Calculated properties

thermal ALD of Ni2Al3 on Al-terminated Ni2Al3(10-11) from Ni(iPr-amd)2, then AlH3(N(CH3)3) (doses: 10 Pa for 2 s then 100 Pa for 10 s, with 5 s purges, iPr-amd: N,N'-diisopropylacetamidinate) was studied in a mean-field microkinetic model on RPBE//rev-vdW-DF2 (worse than guessing on published processes) (remark: this model missed its lab check; the precursor already loosens a ligand as it lands; the model has no sink for the precursor's carbon, so any that stays limits growth; saturation is unsure, as dense layers rebuild the surface; no growth of Ni2Al3, with solid AlN favoured; that may be false, as this functional puts deposition too far uphill; the co-reactant alone keeps depositing its own metal; not yet steady), where its net growth per cycle (GPC) of Al at 200 °C equals 0.00 atoms/nm² and its net growth per cycle (GPC) of Ni at 200 °C equals 0.00 atoms/nm².

The band of the bend of CH bonded to two C and Hf (mixed with the C-C stretch of CH bonded to two C and Hf; the 2nd highest in wavenumber of 5 such; 2 modes per cell) at the reacting site before the step O-Hf(C5H5)(OH)2* + H2O → O-Hf(OH)3* + CpH (earlier: HfCp(NMe2)3 binds at O-H and loses NMe2 as HNMe2, then H2O replaces the grafted group's NMe2 with OH, releasing HNMe2 (twice)) on OH-terminated α-cristobalite SiO₂(101) with 4.9 single Si-OH groups per nm² (1.6 nm² cell) was studied in r²SCAN+rVV10, where its relative contribution of the named vibration to the band equals 76 %.

A phosphorus interstitial (Pᵢ) in RuO₂ (P4₂/mnm, #136) (most stable site, P next to 3 O, host Ru displaced off the lattice sites, P taken from P2 gas) was studied in RPBE on rescaled r²SCAN geometries (remark: not checked against measurements; run without spin, though r2SCAN would give the crystal moments), where its solution energy without ZPE correction equals -0.48 eV and its ZPE-corrected solution energy (ZPE from r2SCAN) equals -0.38 eV.

wurtzite ZnS containing 41.7 at.% calcium relative to total cations (stress-free, one quasi-random Zn28Ca20S48 cell, single domain) was studied in r2SCAN (remark: not checked against measurements; uncertain, as one strain is very soft), where its piezoelectric tensor component d33 equals 43.1 pm/V, its piezoelectric tensor component d31 equals -18.0 pm/V and its piezoelectric tensor component d15 equals -5.4 pm/V.

Within HSE06, the zirconium-scandium pair (Zr(Al)–Sc(Al)) in AlN (charge -1, spin 1, about Cs symmetry, nucleus: Sc with 4 N at 2.07 to 2.13 Å, part of the defect, 2.79 Å from the atom with the most spin) (remark: transition-metal guests' couplings missed their lab check; the orbital term is left out, and may be large) is found to have a ⁴⁵Sc principal hyperfine coupling constant (smallest in magnitude) of -3.72 MHz, a principal ⁴⁵Sc hyperfine coupling constant (second largest in magnitude) of -10.5 MHz, a largest-magnitude principal value of the ⁴⁵Sc hyperfine tensor of 14.6 MHz and a core-polarisation contribution to A_iso(⁴⁵Sc) of -28.9 MHz.

A Ga atom (neighbours O at 1.88, 1.95, 2.03 and 2.11 Å; H at 1.55 Å; nearest metal Ga at 3.03 Å; 1.55 Å from the defect) at interstitial H (charge -1; as H on metal; nearest metals Ga at 1.6 Å, Ga at 2.7 Å, Ga at 3.2 Å, Ga at 3.2 Å and Zn at 3.4 Å) in amorphous Ga-Zn oxide (Ga:Zn = 5:1) was studied in HSE06 on r²SCAN geometries (remark: such values missed their lab check; a learned potential made the glass; usually not the lowest form at this charge; includes a lasting rearrangement of the glass), where its C_Q(⁷¹Ga) equals -22.4 MHz and its electric field gradient asymmetry parameter equals 0.70.

a short-circuited W(110)/Hf₀.₅Zr₀.₅O₂(001)/W(110) capacitor with a polar Pca2_1 film (8 cation planes thick, ordered alloy, bcc W strained to fit the film, abrupt single-domain model, polarization counted from cubic fluorite, with V in place of all the outermost cations and 1/2 O added for each outermost cation at its top interface, polarized away from the top interface, at the interface that the polarization points toward) was studied in r²SCAN+rVV10 (remark: not checked against measurements), where its number of contacts from film Hf to electrode W, normalized by interface area equals 15.1 per nm², its minimum distance between Hf in the film and W in the electrode equals 2.86 Å and its average contact length d_avg from hafnium in the film to tungsten in the electrode equals 3.31 Å.

A Ga atom (with a share of the trapped electrons; neighbours O at 1.85, 1.87 and 1.90 Å; nearest metal Ga at 2.44 Å; 3.36 Å from the defect) at interstitial H (charge -1; as a hydroxyl; nearest metals Ga at 2.4 Å, Ga at 2.6 Å, Ga at 3.0 Å, Ga at 3.4 Å and Ga at 3.4 Å) in am-Ga₂O₃ was studied in r²SCAN ΔSCF (remark: not checked against measurements; a learned potential made the glass; metals trap two of the electrons; includes a lasting rearrangement of the glass; without the cell's charged background, about 0.2 eV higher per unit of positive charge), where its XPS chemical shift ΔEb of the Ga 2p level relative to its mean in the defect-free film equals -1.16 eV.

Within harmonic transition-state theory on rev-vdW-DF2, the reaction Si3H8* → SiH3SiH2* + SiH3* on Si-terminated PtSi(011) (axes b < a < c) precovered with 4.4 PF3 per nm² (1.58 nm² cell) (remark: this method missed its lab check on clean surfaces' barriers; the surface itself rearranges; the layer rearranges into a higher form than its reference, and a lower one may exist; an adsorbed state may be short-lived; the layer rearranges into a lower form than its reference; the layer has a lower arrangement that the search missed; the search may have missed a lower arrangement of the layer; only an estimate, as no saddle converged; may be too fast, as any rise to the separated fragments isn't counted) is found to have a log10 of the reverse rate constant in s⁻¹ at 300 °C, per site at unit coverages of 5.7.

The tin-boron pair (Sn(Ga)–B(Ga)) in GaN (charge +1, C1 symmetry, local vibrational mode: the highest of 7) was studied in RPBE at r²SCAN's lattice (remark: may lie within the host's longitudinal optical band), where its harmonic frequency equals 779 cm⁻¹.

gaseous VOBr3 (name: tribromooxovanadium) was studied in binary-encounter-Bethe (BEB) theory on G0W0 levels//ωB97X-D3(BJ) (remark: not checked against measurements), where its kiz (Maxwellian, Te = 2 eV) equals 4e-16 m³/s, its kiz (Maxwellian, Te = 3 eV) equals 3.7e-15 m³/s, its kiz (Maxwellian, Te = 5 eV) equals 2.5e-14 m³/s and its kiz (Maxwellian, Te = 10 eV) equals 1.3e-13 m³/s.

An O atom (bonded to 3 In and 1 Zn; 3.99 Å from the defect) at an O vacancy holding one H (charge -1; as H on metal; the missing O was bonded to 4 In; nearest metals In at 1.7 Å, In at 2.4 Å, In at 2.4 Å, In at 2.8 Å and Zn at 3.4 Å) in amorphous In-Zn oxide (In:Zn = 5:1) was studied in LAK on r²SCAN geometries (remark: such values missed their lab check; a learned potential made the glass; metals trap two of the electrons, and in HSE06 such forms are almost never as stable as charge +1), where its ¹⁷O quadrupole coupling constant (C_Q) equals 1.70 MHz.

The hydrogen-fluorine pair (Hᵢ–F(O)) in MgO (charge 0, C3v symmetry, local vibrational mode: the highest of 2, 2-fold degenerate) was studied in PBEsol at r²SCAN's lattice, where its harmonic frequency equals 1601 cm⁻¹.

Within B3LYP-D4/C-PCM with no outer waters, Ni(C₂H₈N₂)₃²⁺ (aq) (octahedral, triplet, ligand bound by 6 amine N; ligand, in any protonation state: ethylenediamine) is found to have a Ni-N(amino) bond length of 2.148 Å.

the reaction SiH3OC(CH3)(CHC(CH3)(O))* → acac* + SiH3* on Ru(10-11) (acac: acetylacetonate) was studied in rev-vdW-DF2 (remark: this method missed its lab check; the path may rise further; it probably has a faster way to split; only an estimate, as no saddle converged), where its Ea,app (from the gas-phase reactant) equals -1.09 eV.

Within optB88-vdW//rev-vdW-DF2, the reaction Pt(CH2)(CH3)(cod)* → Pt(CH3)(cod)* + CH2* on Pt(111) (cod: 1,5-cyclooctadiene) (remark: the same calculation in rev-vdW-DF2 missed its lab check; an adsorbate's ring lies on the surface, and has nearly left its metal) is found to have an activation energy from the adsorbed reactant of 0.36 eV.

Within r2SCAN, an O atom (bonded to 2 Ga and 1 Zn; 3.54 Å from the defect) at interstitial H (charge +1; as a hydroxyl; nearest metals Ga at 2.4 Å, Zn at 2.5 Å, Zn at 2.6 Å, Ga at 2.7 Å and Ga at 3.0 Å) in a-Ga-Zn-O (cation ratio Ga:Zn = 2:1) (remark: such values missed their lab check; a learned potential made the glass; includes a lasting rearrangement of the glass) is found to have a ¹⁷O quadrupole coupling constant (C_Q) of 6.26 MHz and an electric field gradient asymmetry parameter of 0.24.

Within HSE06, interstitial C near the interface of nitrided SiO2 on the polar faces of 4H-SiC (0.6 Å into the amorphous SiO2 from interface 2, the C face, (000-1), of 4H-SiC against nitrided SiO2, bonded to 1 N + 1 O + 1 Si at charge +2, bonded to 1 N + 1 O + 2 Si at charge -2) (remark: one site in one model; one charge is only metastable; includes a wider rearrangement of the stack; this method missed its lab check; includes rebonding) is found to have a vertical transition level for charge -2 to -1 above the VBM of 4H-SiC of 1.45 eV, a Franck-Condon shift in the final state of the -2 → -1 charge transition of 2.13 eV and a 1D configuration coordinate offset ΔQ, charge states -1/-2 of 16.1 amu^½ Å.

Within r²SCAN on HSE06 geometries, cobalt on the titanium site (Co(Ti)) in rutile TiO₂ (P4₂/mnm, #136) (charge -1, spin 2, about D2h symmetry, nucleus: O with 3 Ti at 1.94 to 1.99 Å, 4.5 Å from the atom with the most spin, mean of 2 alike) (remark: the ground state is unsure; the sign means little, as η is near 1) is found to have an eQV_zz/h at the ¹⁷O nucleus of 1.40 MHz.

F on N's site with added H near the interface of Si3N4 on the polar faces of GaN (3.2 Å into the GaN from interface 1, the Ga face, (0001), of GaN against Si3N4) was studied in r2SCAN (remark: one site in one model; shallow levels aren't counted; its depth differs with its charge), where its preferred charge state in the p-type limit (Fermi level at the GaN VBM) equals 3 e and its stable charge state at the CBM of GaN equals 1 e.

An O vacancy with one H 3.5 Å away (charge 0; as H on metal; the missing O was bonded to 3 In; the metals nearest to the vacant site are In at 2.0 Å, In at 2.3 Å, In at 2.5 Å, In at 2.8 Å and Zn at 3.4 Å) in non-crystalline In–Ga–Zn oxide with [In]:[Ga]:[Zn] = 5:1:6 was studied in HSE06 (remark: not checked against measurements; a learned potential made the glass; it may ionize in a larger cell), where its Eq − ½(E_(q−1) + E_(q+1)) (> 0: charge state q never stable) equals 1.49 eV.

The etch step (*Si)SiCl3 + Br(g) → *Si• + SiBrCl3(g) (Br• breaking the last Si-Si back bond; once the site has reacted with 2 Cl2) on mono-Cl-terminated Si(100)-(2×1) (one Cl bonded to each dimer atom) (1.18 nm² cell) was studied in r²SCAN+rVV10 (remark: includes the strain of a crowded layer), where its ZPVE correction to the activation barrier from the adsorbed state equals -0.02 eV.

Within r2SCAN, an O atom (bonded to 4 Zn; 2.51 Å from the defect) at interstitial H (charge +1; as a hydroxyl; nearest metals Ga at 2.2 Å, Zn at 2.3 Å, Zn at 2.3 Å, Zn at 2.7 Å and Zn at 2.8 Å) in non-crystalline In–Ga–Zn oxide with [In]:[Ga]:[Zn] = 1:3:6 (remark: not checked against measurements; a learned potential made the glass; includes a lasting rearrangement of the glass; without the cell's charged background, about 0.2 eV higher per unit of positive charge; with the core hole its sign may differ) is found to have an O 1s binding energy shift in the initial-state approximation, relative to the O mean in the pristine film of -0.04 eV and an O 1s binding energy shift in the initial-state approximation, relative to the same atom without the defect of 0.05 eV.

Within rev-vdW-DF2, the reaction CH3CH(CH2)NCHCH* → CH3C(CH2)NCHCH* + H* on Ni/Si-terminated NiSi(010) (axes b < a < c) (remark: not checked against measurements) is found to have a reaction energy E_rxn, non-interacting separate adsorbates of 0.22 eV.

The reaction GeH4 → GeH3* + H* (dissociative adsorption) on clean (111) surface of Al (1.10 nm² cell) was studied in transition-state theory on r²SCAN+rVV10 (remark: this method missed its lab check on barriers), where its lg(r/s⁻¹) per free surface site, gas → TS, 1 Torr, 100 °C equals -2.1, its lg(r/s⁻¹) per free surface site, gas → TS, 1 Torr, 200 °C equals -0.9, its lg(r/s⁻¹) per free surface site, gas → TS, 1 Torr, 300 °C equals -0.1, its lg(r/s⁻¹) per free surface site, gas → TS, 1 Torr, 400 °C equals 0.6, its log10 k (s⁻¹) for barrier crossing from the adsorbed state, 100 °C equals 4.2 and its log10 k (s⁻¹) for barrier crossing from the adsorbed state, 200 °C equals 5.8.

a single N atom adsorbed on Ag(100) was studied in transition-state theory on r²SCAN+rVV10 (remark: this method missed its lab check on barriers), where its single-path hopping rate in the most favourable direction at 25 °C equals 1.1e-05 s⁻¹, its single-path hopping rate in the most favourable direction at 100 °C equals 0.039 s⁻¹, its single-path hopping rate in the most favourable direction at 250 °C equals 440 s⁻¹ and its single-path hopping rate in the most favourable direction at 400 °C equals 78000 s⁻¹.

the product complex of the gas-phase ligand exchange Co(Me-amd)2 + AlH3 → CoH(Me-amd) + AlH2(Me-amd) (quartet; Me-amd: N,N'-dimethylacetamidinate) was studied in ωB97M-V//ωB97X-D3(BJ) (remark: not checked against measurements), where its H − H(separated reactants) at 298 K equals -250.8 kJ/mol.

a freestanding ZrO₂ membrane with (100) faces and 6 cation layers, derived from the polar oIII polymorph (Pca2_1) (polar axis c, 1×2 cell, bare, doped with 1 Ta for Zr and 1 N for O per 51 Å² cell, dopants in the outermost cation layer) was studied in PBEsol on r²SCAN+rVV10 geometries (remark: the same calculation in r2SCAN+rVV10 missed its lab check; the doped film is only metastable with the dopants in the middle), where its E_seg, energy with the dopant at the segregated site minus that with it at the film center equals -0.569 eV per Ta.

Within r2SCAN, a near-interface Si dangling bond (three O neighbours) with an extra H, SiO₂ on Si(110) model 2 (3.5 Å into the amorphous SiO2 from interface 1) (remark: one site in one model; a lower structure may be missing; the same calculation in HSE06 missed its lab check) is found to have a H dissociation energy to an interstitial site 4.1 Å into a-SiO₂, EF at the Si VBM (positive if bound) of 2.43 eV, a binding energy of H referenced to interstitial H (4.1 Å into the amorphous SiO₂), Fermi energy at mid-gap of Si, positive = bound of 3.18 eV and a hydrogen binding energy relative to the interstitial 4.1 Å inside amorphous SiO₂, with the Fermi level at the silicon conduction band minimum (positive if bound) of 3.41 eV.

V_Si near the SiO₂/Si₀.₇₅Ge₀.₂₅(001) interface (Si₀.₇₅Ge₀.₂₅ pseudomorphic to Si) (0.9 Å into the Si0.75Ge0.25 from interface 1) was studied in TASK (remark: one site in one model; the defect moves or rebonds away from this site; includes a wider rearrangement of the stack; the same calculation in HSE06 missed its lab check), where its thermodynamic charge transition level ε(0/-1) referenced to the Si₀.₇₅Ge₀.₂₅ valence band maximum equals 0.49 eV.

Selenium on the oxygen site (Se(O)) in ZnO (in its lowest form at each charge) was studied in DD-r²SCAN (remark: not checked against measurements), where its V_rel (q = +2, EF = VBM) equals 21.5 Å3, its defect relaxation volume in charge state +2 at EF = E_CBM equals 26.5 Å3, its strain derivative of the defect formation energy, dE_f/dε, for biaxial tension in the (001) plane, q = +2, EF at the VBM equals -286 meV/%, its strain derivative of the defect formation energy for uniaxial stress along [100] (tensile strain positive), charge state +2, EF at the VBM, minimum over defect orientations equals -91 meV/% and its max. dE_f/dε over orientations (uniaxial stress ∥ [100], tensile ε > 0, q = +2, EF = E_VBM) equals -72 meV/%.

Within HSE06 ΔSCF on r²SCAN+rVV10 geometries, a surface Hf atom (bonded to 6 O, and to F of the adsorbate; 1.1 Å below the adsorbate-free surface's top heavy atom) beside reacted BF3 (split into BF2 (on Hf and O) and F (on Hf)) on clean (001) face of HfO₂ in the monoclinic phase (coverage 0.95 per nm²) (remark: its lab check passed, but had no case like this; the surface is metastable, as it has a lower form; other products may be lower; less sure for a transition metal in a compound) is found to have a Hf 4f7/2 core-level shift with respect to the substrate line of 0.02 eV.